Computed values

cubic ScPuF$_{6}$ in #225 was studied in hybrid DFT (HSE06), where its theoretical direct band gap equals 4.00 eV.

Tl2Ag2MnO6 in C2/m was studied in hybrid DFT (HSE06), where its theoretical direct band gap equals 1.31 eV and its theoretical band gap including spin-orbit coupling equals 1.21 eV.

Within hybrid DFT (HSE06), marcasite-type OsAs$_{2}$ is found to have a theoretical direct band gap of 1.60 eV, a theoretical band gap including spin-orbit coupling of 1.21 eV and a theoretical SOC-corrected minimum direct gap of 1.50 eV. Experiment gives OsAs2 (Pnnm) an optical gap of 0.9 eV (300 K, direct).

monoclinic C$_{7}$H$_{10}$N$_{2}$O$_{5}$ in #4 was studied in r2SCAN+rVV10, where its theoretical direct band gap equals 4.86 eV.

Within hybrid DFT (HSE06), α-SrCN$_{2}$ in #62 is found to have a theoretical direct band gap of 5.47 eV and a theoretical band gap including spin-orbit coupling of 4.84 eV.

monoclinic LaFeWO$_{6}$ in #7 was studied in hybrid DFT (HSE06), where its theoretical direct band gap equals 3.28 eV and its theoretical band gap including spin-orbit coupling equals 3.21 eV.

monoclinic LiAuBr$_{4}$ in #14 was studied in hybrid DFT (HSE06), where its theoretical direct band gap equals 1.97 eV, its theoretical band gap including spin-orbit coupling equals 1.82 eV and its theoretical SOC-corrected minimum direct gap equals 1.93 eV.

monoclinic C$_{16}$H$_{14}$ in #4 was studied in hybrid DFT (HSE06), where its theoretical direct band gap equals 3.85 eV and its theoretical band gap including spin-orbit coupling equals 3.85 eV.

Cs2Ni2PtSe4 in Fmmm was studied in r2SCAN+rVV10, where its theoretical direct band gap equals 1.20 eV and its theoretical band gap including spin-orbit coupling equals 1.02 eV.

Within r2SCAN+rVV10, monoclinic C$_{4}$H$_{12}$N$_{6}$NiS$_{2}$ in #14 is found to have a theoretical direct band gap of 1.91 eV.

PbAlAtO6 in P312 was studied in hybrid DFT (HSE06), where its theoretical direct band gap equals 1.59 eV, its theoretical band gap including spin-orbit coupling equals 1.31 eV and its theoretical SOC-corrected minimum direct gap equals 1.61 eV.

Within hybrid DFT (HSE06), Rb2K3IrO6 in C2/m is found to have a theoretical direct band gap of 1.37 eV.